DFT results

When the Fe-Ni compound FeNi (space group Pmmn) is calculated with r²SCAN, the unscreened plasma frequency is 6.42 eV, the rms band velocity at the Fermi level is 5.11 ×10⁵ m/s, the ρ·λ is 8.18 ×10⁻¹⁶ Ω m², the lowest Drude plasma frequency is 5.71 eV, the Drude plasma energy (maximum over directions) is 6.79 eV and the figure of merit ρλ along the optimal transport axis is 6.78 ×10⁻¹⁶ Ω m².